DFT results

MgTi3V5O16 (P1) by r2SCAN+U => elastic constant (C11) 288 GPa, elastic constant (C12) 104 GPa, elastic constant (C13) 62.1 GPa, elastic constant (C22) 294 GPa, elastic constant (C23) 81.7 GPa, elastic constant (C33) 159 GPa
Fe2Ni6Rh (C2/m) by DFT-r2SCAN => elastic constant (C44) 148 GPa, elastic constant (C55) 88.5 GPa, elastic constant (C66) 141 GPa, elastic constant (C15) 27.0 GPa, elastic constant (C25) 9.4 GPa, elastic constant (C35) -37.7 GPa
Sc4GaC2As (P-6m2) by DFT-r2SCAN => elastic constant (C11) 196 GPa, elastic constant (C12) 69.2 GPa, elastic constant (C13) 46.0 GPa, elastic constant (C33) 220 GPa, elastic constant (C44) 61.7 GPa
YScCu (Pnma) by DFT-r2SCAN => elastic constant (C11) 92.1 GPa, elastic constant (C12) 44.6 GPa, elastic constant (C13) 59.4 GPa, elastic constant (C22) 113 GPa, elastic constant (C23) 44.9 GPa, elastic constant (C33) 101 GPa
Mg2Pd4AuBi (R-3m) by DFT-r2SCAN (remark: elastically unstable) => elastic constant (C11) 172 GPa, elastic constant (C12) 103 GPa, elastic constant (C13) 91.3 GPa, elastic constant (C33) 141 GPa, elastic constant (C44) 19.4 GPa, elastic constant (C14) -28.2 GPa
La2Ru2Sn2N (C2/m) by DFT-r2SCAN => elastic constant (C11) 166 GPa, elastic constant (C12) 58.9 GPa, elastic constant (C13) 48.8 GPa, elastic constant (C22) 145 GPa, elastic constant (C23) 81.3 GPa, elastic constant (C33) 130 GPa
In3GaBi (P2_1/m) by r2SCAN+rVV10 => elastic constant (C11) 47.3 GPa, elastic constant (C12) 30.3 GPa, elastic constant (C13) 36.8 GPa, elastic constant (C22) 51.8 GPa, elastic constant (C23) 33.5 GPa, elastic constant (C33) 53.1 GPa
Sn4As3 (R-3m) by r2SCAN+rVV10 => elastic constant (C11) 111 GPa, elastic constant (C12) 35.8 GPa, elastic constant (C13) 30.1 GPa, elastic constant (C33) 83.5 GPa, elastic constant (C44) 44.6 GPa, elastic constant (C14) 12.6 GPa
Ga3Al2P3S3 (Pmm2) by DFT-r2SCAN => elastic constant (C44) 35.9 GPa, elastic constant (C55) 51.4 GPa, elastic constant (C66) 17.1 GPa
Sr4BiO6 (R-3c) by DFT-r2SCAN => elastic constant (C11) 114 GPa, elastic constant (C12) 62.1 GPa, elastic constant (C13) 50.0 GPa, elastic constant (C33) 203 GPa, elastic constant (C44) 46.0 GPa, elastic constant (C14) 8.8 GPa
Cs3PtP2 (C2/c) by r2SCAN+rVV10 (remark: elastically unstable) => elastic constant (C44) 9.8 GPa, elastic constant (C55) 20.8 GPa, elastic constant (C66) -3.1 GPa, elastic constant (C15) 19.7 GPa, elastic constant (C25) -7.5 GPa, elastic constant (C35) 5.2 GPa
CaNi4Sn12 (Im-3) by DFT-r2SCAN => elastic constant (C11) 135 GPa, elastic constant (C12) 46.8 GPa, elastic constant (C44) 12.8 GPa
Hf2Rh3Zn (P-3m1) by DFT-r2SCAN (remark: elastically unstable) => elastic constant (C11) 252 GPa, elastic constant (C12) 191 GPa, elastic constant (C13) 142 GPa, elastic constant (C33) 299 GPa, elastic constant (C44) 0.2 GPa, elastic constant (C14) 55.6 GPa
W3O8 (P2/c) by r2SCAN+U => elastic constant (C44) 26.2 GPa, elastic constant (C55) 39.9 GPa, elastic constant (C66) 56.0 GPa, elastic constant (C15) 8.8 GPa, elastic constant (C25) 5.7 GPa, elastic constant (C35) 11.8 GPa
Ta2N (P-31m) by DFT-r2SCAN => elastic constant (C11) 509 GPa, elastic constant (C12) 178 GPa, elastic constant (C13) 210 GPa, elastic constant (C33) 508 GPa, elastic constant (C44) 176 GPa, elastic constant (C15) -31.7 GPa
BeZnSn2As4 (I-42m) by DFT-r2SCAN => elastic constant (C11) 105 GPa, elastic constant (C12) 46.1 GPa, elastic constant (C13) 47.4 GPa, elastic constant (C33) 100 GPa, elastic constant (C44) 51.9 GPa, elastic constant (C66) 51.4 GPa
InAs3O9 (Cc) by DFT-r2SCAN => elastic constant (C11) 87.4 GPa, elastic constant (C12) 39.0 GPa, elastic constant (C13) 19.1 GPa, elastic constant (C22) 86.5 GPa, elastic constant (C23) 27.9 GPa, elastic constant (C33) 54.3 GPa
MnTa2S6 (P-1) by r2SCAN+rVV10 => elastic constant (C44) 27.5 GPa, elastic constant (C55) 24.6 GPa, elastic constant (C66) 14.0 GPa, elastic constant (C14) -7.5 GPa, elastic constant (C15) 1.1 GPa, elastic constant (C16) -1.1 GPa
modified spinel Zn2SiO4 by DFT-r2SCAN => elastic constant (C11) 341 GPa, elastic constant (C12) 120 GPa, elastic constant (C13) 150 GPa, elastic constant (C22) 346 GPa, elastic constant (C23) 137 GPa, elastic constant (C33) 227 GPa
Y2Pt6Sn (C2/m) by DFT-r2SCAN => elastic constant (C46) -0.6 GPa
LaYAuZn (F-43m) by DFT-r2SCAN => elastic constant (C11) 101 GPa, elastic constant (C12) 53.5 GPa, elastic constant (C44) 26.5 GPa
Y4O4Se3 (Amm2) by DFT-r2SCAN => elastic constant (C44) 49.1 GPa, elastic constant (C55) 7.6 GPa, elastic constant (C66) 61.4 GPa
LaNiZn (C2/m) by DFT-r2SCAN => elastic constant (C46) 7.4 GPa
SrV2O6 (C2/c) by DFT-r2SCAN => elastic constant (C44) 1.9 GPa, elastic constant (C55) 13.0 GPa, elastic constant (C66) 35.4 GPa, elastic constant (C15) -6.7 GPa, elastic constant (C25) -1.7 GPa, elastic constant (C35) -2.8 GPa